| formula | space group | system | functional | result |
|---|---|---|---|---|
| monoclinic HgO2Zn | C2/c | - | DFT (r2SCAN) | lattice constant a 12.57 Å; lattice constant b 3.143 Å; lattice constant c 5.746 Å; density 9.370 g/cm³; mean distance to the nearest neighbour 2.024 Å; β of the conventional cell 111.5 ° |
| tetragonal GeK2MgSe4 | I-42m | +1.2% (110) biaxial strain | DFT (r2SCAN) | lattice constant a 8.085 Å; lattice constant c 6.756 Å; density 3.693 g/cm³; mean distance to the nearest neighbour 2.663 Å; shortest distance from Mg to its first shell of neighbours 2.626 Å; longest distance from Mg to its first shell of neighbours 2.627 Å |